{"formula": "Fe₈N", "sg": "I4/mmm, #139", "xc": "r²SCAN", "DOS(EF) [per eV per atom]": 0.36}
{"formula": "Y₂RuGa₃", "sg": "P6₃/mmc, #194", "xc": "r²SCAN", "average net Bader charge per Y atom [e]": 1.53, "average net Bader charge per Ru atom [e]": -1.29, "average net Bader charge per Ga atom [e]": -0.59}
{"formula": "Ca₂Ag₃Sn₅", "sg": "Cmc2₁, #36", "xc": "r²SCAN", "DOS(EF) [per eV per atom]": 0.39}
{"formula": "Cs₂AgInAt₆", "sg": "Fm3̄m, #225", "xc": "r2SCAN+rVV10", "real part of the dielectric function at 633 nm": 4.1, "ε″(633 nm)": 2.4}
{"formula": "CsBa2PuO5", "sg": "Immm", "xc": "r²SCAN", "abs(m_spin) on Pu (SOC) [Bohr magnetons]": 2.63, "total spin magnetization with SOC [μB per formula unit]": 2.86}
{"formula": "ScMn₆Si₆", "sg": "P6/mmm, #191", "xc": "r²SCAN", "magnitude of CQ(Mn) [MHz]": 49.0, "highest pure quadrupole resonance frequency of manganese [MHz]": 13.7}
{"formula": "CrV2Te6", "sg": "C2/m", "xc": "r2SCAN+rVV10", "plasma energy [eV]": 2.61, "root-mean-square Fermi velocity [×10⁵ m/s]": 4.30, "ρ0 × λ [×10⁻¹⁶ Ω m²]": 36.2, "minimum plasma frequency [eV]": 1.97, "highest plasma frequency ωp in any direction [eV]": 2.95, "ρλ along the most favorable axis [×10⁻¹⁶ Ω m²]": 29.2}
{"formula": "Y₅PtAg₂", "sg": "Pbam, #55", "xc": "r²SCAN", "DOS(EF) [per eV per atom]": 0.92}
{"formula": "Fe4Pd15Cu", "sg": "P4/mmm", "xc": "r²SCAN", "formation energy [eV atom⁻¹]": -0.14}
{"formula": "Sc₃ZrC₂Se₂", "sg": "P3m1, #156", "xc": "r²SCAN", "cell volume per atom [Å3/atom]": 16.4}
{"formula": "Mn5Cr(PO4)6", "sg": "P1", "xc": "r2SCAN+U", "magnetic moment at the Cr site [Bohr magnetons]": -2.38}
{"formula": "Ca₂Pd₄InAs₃", "sg": "P4̄m2, #115", "xc": "r²SCAN", "4d-projected electron count per Pd site in the occupied bands": 9.3, "occupied Pd 4d band centre relative to EF [eV]": -3.35, "5s-projected electron count per In site in the occupied bands": 1.2, "occupied In 5s band centre relative to EF [eV]": -5.83, "5p-projected electron count per In site in the occupied bands": 2.1, "4s-projected electron count per As site in the occupied bands": 1.7}
{"formula": "CaPaMo₂O₈", "sg": "I4̄, #82", "xc": "r2SCAN+U shifted to the HSE06 gap", "calculated absorption onset relative to the band gap [eV]": 0.18, "direct absorption onset at α = 10 μm⁻¹ [eV]": 2.20, "optical absorption coefficient for vertical transitions at a wavelength of 589 nm [per μm]": 3.3, "ideal PCE at 0.5 μm absorber thickness (direct transitions only) [%]": 23.7}
{"formula": "Ca₂InSbAs", "sg": "P2₁/m, #11", "xc": "r2SCAN+rVV10", "wavelength of the dip in reflectivity [nm]": 480, "dip reflectance [%]": 37}
{"formula": "LaMn4S8", "sg": "R-3m", "xc": "HSE06", "calculated Eg (one spin channel) [eV]": 1.58}
{"formula": "ScNi₂B", "sg": "P6₂22, #180", "xc": "r²SCAN", "C11 [GPa]": 265, "C12 [GPa]": 124, "C13 [GPa]": 133, "C33 [GPa]": 212, "C44 [GPa]": 66.2}
{"formula": "GdMg2Ni9", "sg": "R-3m", "xc": "r²SCAN", "saturation magnetization [T]": 0.28, "spin polarization P at the Fermi energy [%]": 51}
{"formula": "Cs2VF6", "sg": "Cmcm", "xc": "r2SCAN+U", "mean atomic spin moment of vanadium including its induced spin density [Bohr magnetons]": 1}
{"formula": "HgCdSe₂", "sg": "Cm, #8", "xc": "r2SCAN+rVV10", "energy spacing of the two uppermost valence bands [eV]": 0.00}
{"formula": "MgAs₂S₄", "sg": "C2/m, #12", "xc": "r2SCAN+rVV10", "shear modulus μ [GPa]": 20.4, "elastic modulus [GPa]": 48.9, "Poisson's ratio σ": 0.20, "D_calc [g/cm³]": 3.31, "bulk modulus (K) [GPa]": 21.9, "elastic anisotropy index Aᵁ": 2.1}
{"formula": "TlCe₂S₆", "sg": "Immm, #71", "xc": "r2SCAN+rVV10", "abs(m_spin) on Ce (SOC) [Bohr magnetons]": 0.52, "total spin magnetization with SOC [μB per formula unit]": 0.97}
{"formula": "Mn4Co2GeSi", "sg": "P-4m2", "xc": "r²SCAN", "magnitude of CQ(Ge) [MHz]": 5.31, "highest pure quadrupole resonance frequency of germanium [MHz]": 0.884, "electric field gradient Vzz at Si [×10²¹ V/m²]": 0.13, "asymmetry parameter of the electric field gradient at Si": 0.00}
{"formula": "Ca2LaAg2Al7", "sg": "R-3m", "xc": "r²SCAN", "3p-projected electron count per Al site in the occupied bands": 2.5, "occupied Al 3p band centre relative to EF [eV]": -2.98}
{"formula": "BiMn2SnO6", "sg": "P1", "xc": "r2SCAN+U", "B/G": 2.55, "longitudinal wave velocity [km/s]": 5.37, "shear sound velocity [km/s]": 2.72, "Debye velocity [km/s]": 3.05, "Debye temperature [K]": 390, "κ_min [W/mK]": 1.1}